DFT results

Pb4CdSTe4 (space group R-3m), at 4 GPa
functional: CHGNet 0.3.0 (machine-learned potential)
cell volume per atom: 29.7 Å^3/atom

CuGaRhTi (space group F-43m, cubic), +2.4% equibiaxial strain in (111)
functional: DFT (LDA)
cell volume per atom: 13.7 Å^3/atom

dolomite-type C2MgO6Sr
functional: mBEEF
remark: doubtful
orientationally averaged effective hole mass (harmonic average): 4.191 m_0

AgNbSe3 (space group Cmcm, orthorhombic)
functional: DFT (PBEsol)
θD from elastic constants: 256.9 K